Q: What does hybrid DFT (HSE06) give for V4C2InSn (P-6m2)?
A: The ΔH_f is -0.4 eV/atom.

Q: What does DFT (r2SCAN) give for SnHg4SeTe4 (I4/mmm)?
A: The ΔH_f is -0.1 eV/atom.